| formula | system | functional | remark | result |
|---|---|---|---|---|
| Ge(100)-(2×1) slab with one SH at the same end of every dimer in a row and one H at the opposite end | surface S atom (bonded to Ge, and to W of the adsorbate; 0.1 Å above the adsorbate-free surface's top heavy atom) beside the adsorbed product of the step S-H* + WF6 → S-WF5* + HF, areal coverage of 0.78 per square nanometer | HSE06 ΔSCF on r²SCAN+rVV10 geometries | its lab check passed, but had no case like this; the product may have lower forms; less sure, as electrons probably drifted into a level that the hole pulls down | S 2p3/2 BE (vs. E_vac of the adsorbate-free surface, one-point calibration to experiment) 167.04 eV |
| silicon (100) surface, initially bare with p(2×2) buckled dimers, with 0.8 × 10¹⁴ S atoms/cm² adsorbed | removal of one surface atom as SiS(g), cell area 1.18 nm² | RPBE//r²SCAN+rVV10 | not checked against measurements; an upper bound | removal energy at the easiest site found, with any ligands taken from the surface 3.79 eV |